* RbK2LaCl6 (R3, No. 146), +3% [0001] uniaxial strain: HSE calculated energy gap 6.6 eV
* MgRhAgGa (F-43m, No. 216): optB88-vdW calculated energy gap 0.0 eV